Calculated properties

crystal	space group	functional	formation energy [eV per atom]
Ti₂IrBe	F-43m	r2SCAN meta-GGA	-0.52
Zr3Ta2Ga3C	P63/mcm	r2SCAN meta-GGA	-0.66